First-principles data

Compound & Case & Method & Remark & Result \\
\hline
amorphous SiO2 with 4.1 Si-CH3 per nm² & band of the antisymmetric deformation of CH3 bonded to Si (12 modes per cell), 1.5 nm² surface cell & rev-vdW-DF2 & not checked against measurements; one small patch, and a learned potential made the glass & infrared intensity (per cell, field normal to the surface) 9.0 km/mol \\
otherwise H-passivated (110) surface of Ge & band of the Si-H stretch of SiH2 bonded to Ge and Si (2 modes per cell) at the reacting site after the step Si2H6(g) → Si2H5* + H* (at two bonded surface atoms (bare Ge and bare Ge)), 1.4 nm² surface cell & r2SCAN+rVV10 & not checked against measurements; this method's intensities are noisy on Si and Ge, and weak ones by twofold or more; the product may have lower forms & infrared intensity (per cell, field normal to the surface) 8.0 km/mol \\
hydroxylated m-HfO$_{2}$(001) (7.6 μ-OH per nm²) & band of the rock of CH3 bonded to Si (mixed with the antisymmetric Si-C stretch of CH3 bonded to Si; the 2nd highest in wavenumber of 3 such; 2 modes per cell) at the reacting site after the step O-H* + SiMe3(NMe2) → O-SiMe3* + HNMe2, 1.1 nm² surface cell & rev-vdW-DF2 & not checked against measurements; the product may have lower forms & infrared intensity (per cell, field normal to the surface) 9.3 km/mol \\
Si(100)-(2×1), with one NH2 and one H on each dimer, and every NH2 on the same side of the row & band of the Si-N stretch of NH2 bonded to Si (mixed with the motion of the slab's own bonds; 4 modes per cell), 1.2 nm² cell & PBEsol & not checked against measurements; rough, from few k-points & infrared intensity (per cell, summed over both in-plane directions) 120 km/mol \\
AlN(10$\bar{1}$0) fully covered with Al–NH$_{2}$ and N–H groups (one adsorbate per top-layer Al or N) & band of the Hf-Cl stretch of Cl bonded to Hf (one mode per cell) at the reacting site after the step N-H* + HfCl4 → N-HfCl3* + HCl, 0.9 nm² surface cell & PBEsol & not checked against measurements; the product may have lower forms; less sure, as it couples to atoms that were held & infrared intensity (per cell, field normal to the surface) 29 km/mol \\
(0001) face of beta-Si$_{3}$N$_{4}$ carrying 6.0 NH$_{2}$ sites and 6.0 NH sites per nm² & band of the bend of NH bonded to two Si (the 2nd highest in wavenumber of 4 such; one mode per cell) at the reacting site after the step N-HfCl3* + NH3 → N-HfCl2(NH2)* + HCl (earlier: HfCl4 binds at N-H and loses Cl as HCl), 1.5 nm² surface cell & rev-vdW-DF2 & not checked against measurements; the product may have lower forms & infrared intensity (per cell, field normal to the surface) 2.8 km/mol \\
hydroxylated alpha-Al$_{2}$O$_{3}$ (0001) carrying 15.3 × 10¹⁴ bridging OH/cm² & band of the symmetric C-H stretch of CH3 bonded to Si (3 modes per cell) at the reacting site after the step O-H* + SiMe3(NMe2) → O-SiMe3* + HNMe2, 1.4 nm² surface cell & rev-vdW-DF2 & not checked against measurements; the product may have lower forms & infrared intensity (per cell, field normal to the surface) 11 km/mol \\
hydroxylated (0001) face of wurtzite-phase ZnO with bridging OH at an areal density of 5.6 nm⁻² & band of the bend of OH bonded to Mo and Zn (the higher in wavenumber of 2 such; one mode per cell) at the reacting site after the step O-H* + MoO2Cl2 → O-MoO2Cl* + HCl, 1.1 nm² surface cell & r2SCAN+rVV10 & not checked against measurements; the slab has an unscreened polarization field; the product may have lower forms & infrared intensity (per cell, field normal to the surface) 20 km/mol \\